{"formula": "Nb2Re4TaTi", "sg": "P2/m", "case": "superlattice period 1 + 1", "xc": "LAK", "ΔHf [eV/atom]": -0.31}